DFT results

- SnNi$_{2}$In (space group #123), constrained to the PdNi$_{2}$Sn lattice: LDA magnetic moment 0.00 μB/atom
- Ba2TiPtO6 (space group Fm-3m): r2SCAN density 7.908 g/cm³, mean distance to the nearest neighbour 2.153 Å, lattice constant a 8.018 Å, mean distance from the Ti site to its 6 nearest neighbours 1.976 Å
- Al$_{3}$Co$_{3}$VNb$_{2}$Li$_{3}$ (space group #44): PBEsol bulk modulus 153 GPa
- CdZnPbO4 (space group Imma): r2SCAN+rVV10 formation energy -1.26 eV/atom
- ordered YAgTe$_{0.5}$S$_{0.5}$Se (space group #8): r2SCAN+SOC formation energy -1.38 eV/atom
- Co$_{2}$ReTi$_{3}$ (space group #123): r2SCAN density of states within about 0.2 eV of the Fermi level 0.686 states/eV per atom
- 1T-TiTe2 (space group P-3m1): LDA density of states within about 0.2 eV of the Fermi level 0.513 states/eV per atom, mean Fermi velocity 3.942 10⁵ m/s
- NbZr2CN2 (space group I4mm): PET-OMAD-S (machine-learned potential) formation energy -1.42 eV/atom
- LuTaO$_{4}$ (lutetium orthotantalate) (space group #13), uniaxially strained by +2.4% along [010], zero transverse strain: DD-RSH-CAM (remark: doubtful: the step to a band edge, which was taken from another method's bands, may not hold here) calculated band gap 7.28 eV
- Pd$_{3}$Au (space group #139): PBEsol resistivity from phonons at 300 K (in the basal plane) 9.128 μΩ cm, resistivity from phonons at 300 K (along c) 12.83 μΩ cm, electron-phonon coupling constant λ 0.237, electrons' mean free path at 300 K 12.33 nm
- Nb3Rh (space group P4/mmm): PBEsol formation energy -0.23 eV/atom
- Nb2GaAl3 (space group R-3m), at 3 GPa: PBEsol calculated band gap 0.00 eV
- ordered SnS$_{0.75}$Te$_{0.25}$ (space group #12): LDA formation energy -0.56 eV/atom
- Ni$_{3}$MnS$_{4}$ (space group #215): optB88-vdW density of states within about 0.2 eV of the Fermi level 0.595 states/eV per atom
- fluorite-type In$_{2}$Au: AM05 density of states within about 0.2 eV of the Fermi level 0.343 states/eV per atom, mean Fermi velocity 11.91 10⁵ m/s
- AlZrSr$_{2}$O$_{6}$ (space group #225): rSCAN (remark: doubtful: it includes the strain energy of another functional's geometry) formation energy -3.27 eV/atom